Simulation summary

Task: estimate the r²SCAN result for Mn3Ni12Cu in P4/mmm, No. 123.
Answer: electron occupation of the 3d subshell per manganese atom 5.7, centroid of the occupied Mn 3d PDOS (EF = 0) -2.53 eV, electron occupation of the 3d subshell per nickel atom 8.8, centroid of the occupied Ni 3d PDOS (EF = 0) -2.09 eV, electron occupation of the 3d subshell per copper atom 9.7 and centroid of the occupied Cu 3d PDOS (EF = 0) -3.12 eV

Q: What does r²SCAN give for Sc3Ti in P63/mmc, No. 194?
A: The normalized volume derivative of the magnetic moment, (V/M)(dM/dV) is 1.75 and the bulk modulus of elasticity is 61.5 GPa.

Q: What does r²SCAN give for Ca4PdIn3 in P4/mmm, No. 123?
A: The electronic DOS at the Fermi energy is 0.49 per eV per atom.

Task: estimate the r²SCAN result for La2CoIrN in P4/mmm, No. 123.
Answer: electronic DOS at the Fermi energy 0.36 per eV per atom

Task: estimate the r²SCAN result for Mg4Ir3Zn in I4/mmm, No. 139.
Answer: bulk elastic modulus 130 GPa

Task: estimate the r2SCAN+U result for Ce4Pu3O12 in P-1, No. 2.
Answer: enthalpy of formation -3.71 eV atom⁻¹

Task: estimate the r²SCAN result for ordered FeGa0.5Al0.5 in I4/mmm, No. 139.
Answer: 450 nm reflectance 46 %, 550 nm reflectance 44 %, 633 nm reflectance 50 % and 650 nm reflectance 51 %

Q: What does r²SCAN give for Au6GaSn2 in C2/m?
A: The enthalpy of formation is -0.08 eV atom⁻¹.

Task: estimate the r2SCAN+rVV10 result for CaIn5S8 in F-43m, No. 216.
Answer: 450 nm reflectance 22 %, 550 nm reflectance 18 %, 633 nm reflectance 15 % and 650 nm reflectance 15 %

Q: What does HSE give for Rb3K3MgBr8 in R-3m, No. 166?
A: The theoretical band gap is 5.31 eV.

Task: estimate the r²SCAN result for SrSc4Al5 in P4/mmm, No. 123.
Answer: resistivity × MFP, worst axis 154 ×10⁻¹⁶ Ω m²

Task: estimate the r²SCAN result for GdIrSi3 in I4mm, No. 107.
Answer: electric field gradient Vzz at Gd 4.20 ×10²¹ V/m², η of the EFG at Gd 0.00, absolute value of eQV_zz/h at the gadolinium nucleus 129 MHz and highest Gd NQR frequency 64.5 MHz

Q: What does r²SCAN give for VRh3Pt2 in Cmmm, No. 65?
A: The vanadium 3d density of states at the Fermi energy per eV per vanadium atom is 0.71, the rhodium 4d density of states at the Fermi energy per eV per rhodium atom is 0.84 and the platinum 5d density of states at the Fermi energy per eV per platinum atom is 0.62.

Q: What does r2SCAN+rVV10 give for C7H6ClNO5 in P21, No. 4?
A: The mh* at 9° from [10−1] is 26 m_e and the b-axis hole mass mh,b is 31 m_e.

Q: What does r2SCAN+rVV10 give for P2N6H10S in P21/c, No. 14?
A: The electric field gradient Vzz at S is 16.9 ×10²¹ V/m², the η of the EFG at S is 0.22, the absolute value of eQV_zz/h at the sulfur nucleus is 28.4 MHz and the highest S NQR frequency is 14.3 MHz.

Task: estimate the HSE result for Pd3InO6 in Cmmm, No. 65.
Answer: theoretical band gap 0.00 eV